Computed values

Substitutional Te on the Se site (Te_Se) (site 3 of 5) in trigonal Cd3Hg3SSe5 (#156) (substituted fraction x = 1/15) was studied in vdW-DF (remark: doubtful: it includes the strain energy of another functional's geometry), where its substitution energy E_sub equals 0.49 eV.
Within PET-OMat-S (machine-learned potential), substitutional As on the S site (As_S) (next to 3 Ta) in hexagonal S4TaW (#187) (substituted fraction x = 1/16) (remark: doubtful: it includes the strain energy of another functional's geometry) is found to have a substitution energy E_sub of 2.19 eV.